HSE06 run on chalcopyrite LiInTe₂, +4.5% biaxial strain parallel to (001), zero out-of-plane strain finished: calculated smallest direct gap = 1.930 eV [experiment: unstrained LiInTe2 (chalcopyrite, I-42d): band gap = 1.46 eV]